Crystal	System	Theory	Remark	Result
hydroxylated anatase TiO2(001) at a terminal OH coverage of 4.7 nm⁻²	surface Ti atom (bonded to 5 O, and to N of the adsorbate; 1.5 Å below the adsorbate-free surface's top heavy atom) beside intact adsorbed trimethyl(pyrrolidino)silane, 0.78 nm⁻² coverage	r2SCAN ΔSCF on r2SCAN+rVV10 geometries	its lab check passed, but had no case like this; the real surface's full reconstruction is left out; its calibration, in a metal, may not carry over; at best metastable, as a reacted form is lower; less sure for a transition metal in a compound	BE(Ti 2p3/2) relative to E_vac of the surface prior to adsorption (single-line experimental calibration) 463.31 eV
clean (100) surface of TiN	surface Ti atom (bonded to 5 N, and to Ga of the adsorbate; 0.1 Å below the adsorbate-free surface's top heavy atom) beside intact adsorbed GaCl3, 0.86 nm⁻² coverage	PBEsol ΔSCF on r2SCAN+rVV10 geometries	its lab check passed, but had no case like this; partly dissociated, with a bond stretched by over 18%; its calibration, in a metal, may not carry over; at best metastable, as a reacted form is lower	Ti 2p3/2 BE (vs. E_F, one-point calibration to experiment) 454.85 eV